Simulation summary

With r2SCAN+rVV10, we obtain for the β-Si3N4 (10-10) facet taken from the bare state to a loading of 0.8 adsorbed HBr per nm² (surface area of 1.32 nm² per cell) (remark: a rebuilt layer, which a real surface needn't reach) a mean Bader charge before the modification (surface N bonded to 1 H of the added atoms) of -2.28 e, a mean Bader charge after the modification (surface N bonded to 1 H of the added atoms) of -2.03 e, a mean length of the intact back bonds to Si before the modification (surface N bonded to 1 H of the added atoms) of 1.614 Å and a mean length of the intact back bonds to Si after the modification (surface N bonded to 1 H of the added atoms) of 1.695 Å. With r2SCAN+rVV10, we obtain for a rearranged amorphous SiO2 surface with free OH at an adsorbed HCl coverage of 1.4 nm⁻² (surface area of 1.45 nm² per cell) (remark: a rebuilt layer, which a real surface needn't reach; one patch of a glass that a learned potential made) a mean Bader charge before the modification (surface Si bonded to 1 Cl of the added atoms) of 3.34 e, a mean Bader charge after the modification (surface Si bonded to 1 Cl of the added atoms) of 3.29 e, a mean length of the intact back bonds to O before the modification (surface Si bonded to 1 Cl of the added atoms) of 1.628 Å and a mean length of the intact back bonds to O after the modification (surface Si bonded to 1 Cl of the added atoms) of 1.625 Å. Calculations on Ge(111), with one Cl on each top Ge atom, after adsorbing 3.2 Cl per nm² (1.25 nm² cell) with r2SCAN+rVV10 (remark: a rebuilt layer, which a real surface needn't reach) yield a mean Bader charge before the modification (surface Ge bonded to 1 Cl of the added atoms) of -0.01 e, a mean Bader charge after the modification (surface Ge bonded to 1 Cl of the added atoms) of 0.38 e, a mean length of the intact back bonds to Ge before the modification (surface Ge bonded to 1 Cl of the added atoms) of 2.450 Å and a mean length of the intact back bonds to Ge after the modification (surface Ge bonded to 1 Cl of the added atoms) of 2.429 Å. Calculations on initially bare ZrN(100), after adsorbing 14.3 O per nm² (0.84 nm² cell) with r2SCAN+rVV10 (remark: a rebuilt layer, which a real surface needn't reach; the slab may be too thin) yield a mean Bader charge before the modification (surface Zr bonded to 1 O of the added atoms) of 1.91 e, a mean Bader charge after the modification (surface Zr bonded to 1 O of the added atoms) of 2.34 e, a mean length of the intact back bonds to N before the modification (surface Zr bonded to 1 O of the added atoms) of 2.306 Å and a mean length of the intact back bonds to N after the modification (surface Zr bonded to 1 O of the added atoms) of 2.120 Å. Calculations on HCl-dosed m-WO3(001), initially clean, at an uptake of 0.9 HCl nm⁻² (surface area of 1.08 nm² per cell) with r2SCAN+rVV10 yield a mean Bader charge before the modification (surface O bonded to 1 H of the added atoms) of -0.80 e and a mean Bader charge after the modification (surface O bonded to 1 H of the added atoms) of -1.06 e. Calculations on Ru(10-10) slab, initially bare, with N surface coverage of 17.4 atoms per square nanometre (surface area of 0.92 nm² per cell) with r2SCAN+rVV10 (remark: a rebuilt layer, which a real surface needn't reach; r2SCAN+rVV10's magnetism here may be an artefact) yield a mean Bader charge before the modification (lifted surface Ru bonded to 3 N of the added atoms) of -0.04 e, a mean Bader charge after the modification (lifted surface Ru bonded to 3 N of the added atoms) of 0.91 e, a mean length of the intact back bonds to Ru before the modification (lifted surface Ru bonded to 3 N of the added atoms) of 2.630 Å and a mean length of the intact back bonds to Ru after the modification (lifted surface Ru bonded to 3 N of the added atoms) of 2.850 Å. With r2SCAN+rVV10, we obtain for initially pristine α-MoO3(010) with HBr adsorbed at 5.4 nm⁻² (surface area of 1.29 nm² per cell) (remark: a rebuilt layer, which a real surface needn't reach; the slab may be too thin) a mean Bader charge before the modification (lifted surface Mo bonded to 1 Br of the added atoms) of 2.80 e, a mean Bader charge after the modification (lifted surface Mo bonded to 1 Br of the added atoms) of 2.60 e, a mean length of the intact back bonds to O before the modification (lifted surface Mo bonded to 1 Br of the added atoms) of 1.959 Å and a mean length of the intact back bonds to O after the modification (lifted surface Mo bonded to 1 Br of the added atoms) of 1.838 Å.